Calculated properties

rhombohedral C$_5$Hf$_4$V (space group R-3m, no. 166), with the lattice vectors of Ta$_4$VC$_5$ by DFT (PBEsol) → mean distance to the nearest neighbour 2.181 Å, mean distance from the Hf site to its 6 nearest neighbours 2.217 Å
HfWMo2N4 (space group P2/m), +1.5% shear strain between [010] and [100] by DFT (PBE) → mean distance to the nearest neighbour 2.197 Å, shortest distance from W to its first shell of neighbours 2.189 Å, longest distance from W to its first shell of neighbours 2.193 Å
CdCuO2 (space group P4mm), on the lattice of CdSnO2 by PBE+D3(BJ) → mean distance to the nearest neighbour 2.056 Å, mean distance from the Cu site to its 4 nearest neighbours 1.998 Å
Au3Cd3AlAs (space group Pmm2), on the lattice of Pt3Cd3AlAs by DFT (PBEsol) → mean distance to the nearest neighbour 2.749 Å, mean distance from the Au site to its first shell of neighbours 2.858 Å
Al$_5$Ga$_3$Se$_4$Te$_4$, two-dimensional structure, under an in-plane biaxial strain of +1.6% by DFT (PBEsol) → mean distance to the nearest neighbour 2.532 Å, height between the outermost atoms 4.921 Å, shortest distance from Al to its first shell of neighbours 2.489 Å, longest distance from Al to its first shell of neighbours 2.645 Å
monoclinic Al$_3$GaIn$_2$N$_6$ (space group Cm, no. 8), [100], [010] shear strain component = +1.5% by DFT (PBEsol) → mean distance to the nearest neighbour 1.939 Å, shortest distance from Ga to its first shell of neighbours 1.937 Å, longest distance from Ga to its first shell of neighbours 2.019 Å
Ru2CaBaO6 (space group No. 123), cell parameters taken from BaCaZr2O6 by DFT (PBE) → mean distance to the nearest neighbour 2.240 Å, mean distance from the Ru site to its 6 nearest neighbours 2.094 Å
monoclinic HfN$_6$Zr$_5$ (space group P2/m, no. 10), +2.4% biaxial strain parallel to (001), zero out-of-plane strain by DFT (PBEsol) → mean distance to the nearest neighbour 2.291 Å, shortest distance from Zr to its first shell of neighbours 2.297 Å, longest distance from Zr to its first shell of neighbours 2.342 Å
tetragonal O$_6$PbSrTi$_2$ (space group I4mm, no. 107), +1.5% strain along the [100] axis, no transverse cell relaxation by DFT (PBE) → mean distance to the nearest neighbour 2.014 Å, shortest distance from O to its first shell of neighbours 1.770 Å, longest distance from O to its first shell of neighbours 1.991 Å
monoclinic K$_6$NbO$_{16}$Ta (space group C2, no. 5), -3% biaxial strain parallel to (001), zero out-of-plane strain by DFT (PBE) → mean distance to the nearest neighbour 1.839 Å, shortest distance from Ta to its first shell of neighbours 2.015 Å, longest distance from Ta to its first shell of neighbours 2.068 Å
tetragonal C$_{12}$CaLa (space group P4/mmm, no. 123), with the lattice vectors of SrLaC$_{12}$ by rev-vdW-DF2 → mean distance to the nearest neighbour 1.549 Å, mean distance from the Ca site to its 16 nearest neighbours 2.817 Å
trigonal CuNi (space group P-3m1, no. 164), with the lattice vectors of NiPt by DFT (PBEsol) → mean distance to the nearest neighbour 2.573 Å, mean distance from the Cu site to its 12 nearest neighbours 2.671 Å
cubic lanthanum scandate (space group Pm-3m, no. 221), with the lattice vectors of LaFeO$_3$ by DFT (PBEsol) → mean distance to the nearest neighbour 2.060 Å, mean distance from the Sc site to its 6 nearest neighbours 1.902 Å
monoclinic Au$_2$CuZr$_6$ (space group C2/m, no. 12), [010], [100] shear strain component = +2.4% by DFT (PBE) → mean distance to the nearest neighbour 2.939 Å, shortest distance from Zr to its first shell of neighbours 2.936 Å, longest distance from Zr to its first shell of neighbours 3.359 Å
SrRuO3 (space group I4/mcm), -2.4% biaxial strain in the (100) plane, other dimensions held by DFT (PBE) → mean distance to the nearest neighbour 2.076 Å, shortest distance from O to its first shell of neighbours 1.960 Å, longest distance from O to its first shell of neighbours 1.977 Å
nickel selenide, two-dimensional structure, under an in-plane biaxial strain of +1% by DFT (PBEsol) → mean distance to the nearest neighbour 2.309 Å, height between the outermost atoms 2.574 Å, shortest distance from Ni to its first shell of neighbours 2.309 Å, longest distance from Ni to its first shell of neighbours 2.711 Å
trigonal Co$_2$Ru (space group P-3m1, no. 164), with the lattice vectors of RuIr$_2$ by DFT (PBE) → mean distance to the nearest neighbour 2.675 Å, mean distance from the Co site to its 12 nearest neighbours 2.711 Å
orthorhombic BiSbTe$_3$ (space group Pmc2$_1$, no. 26), +1.6% biaxial strain parallel to (001), zero out-of-plane strain by PBE+D3(BJ) → mean distance to the nearest neighbour 2.959 Å, shortest distance from Sb to its first shell of neighbours 2.855 Å, longest distance from Sb to its first shell of neighbours 3.310 Å
trigonal selenium, +1.6% strain along the [11-20] axis, no transverse cell relaxation by PBE+D3(BJ) → mean distance to the nearest neighbour 2.440 Å, shortest distance from Se to its first shell of neighbours 2.440 Å, longest distance from Se to its first shell of neighbours 2.444 Å
cubic barium zirconate, [001], [110] shear strain component = +1.5% by DFT (PBE) → mean distance to the nearest neighbour 2.284 Å, shortest distance from Zr to its first shell of neighbours 2.112 Å, longest distance from Zr to its first shell of neighbours 2.112 Å
orthorhombic LaOS (space group Cmce, no. 64), -2.25% biaxial strain parallel to (001), zero out-of-plane strain by DFT (r2SCAN) → mean distance to the nearest neighbour 2.269 Å, shortest distance from La to its first shell of neighbours 2.364 Å, longest distance from La to its first shell of neighbours 2.402 Å
monoclinic Ge$_4$SSe$_2$Te (space group Pm, no. 6), +2% biaxial strain parallel to (001), zero out-of-plane strain by rev-vdW-DF2 → mean distance to the nearest neighbour 2.562 Å, shortest distance from S to its first shell of neighbours 2.419 Å, longest distance from S to its first shell of neighbours 2.544 Å
hexagonal Mn$_3$P$_2$Pt$_3$Sb (space group P-6, no. 174), with the lattice vectors of Mn$_3$Ni$_3$SbP$_2$ by DFT (PBE) → mean distance to the nearest neighbour 2.321 Å, mean distance from the Pt site to its 12 nearest neighbours 2.621 Å
monoclinic hafnium titanate (space group C2, no. 5), +2% biaxial strain parallel to (001), zero out-of-plane strain by DFT (PBEsol) → mean distance to the nearest neighbour 1.932 Å, shortest distance from Ti to its first shell of neighbours 1.863 Å, longest distance from Ti to its first shell of neighbours 2.173 Å